formula; space group; system; method; result
TiRu₃Al₅ intermetallic; Imm2; -; r2SCAN; maximum first-shell Ti–neighbour separation r_max 2.988 angstrom
Ti₂Cu₃Ag₃ intermetallic; Pmm2; -; r2SCAN; maximum first-shell Ti–neighbour separation r_max 2.852 angstrom
hafnium titanium nitride HfTi₂N₃; C2/m; (010) biaxial strain, ε = +0.5%; r2SCAN; "maximum first-shell Ti–neighbour separation r_max 2.296 angstrom; relative change in the (010) interplanar spacing -0.216 %"
Ti₄Ni₄GeSi₃; Pm; +0.5% uniaxial strain parallel to [100]; PBEsol; "maximum first-shell Ti–neighbour separation r_max 3.253 angstrom; mean ε_trans -0.135 %"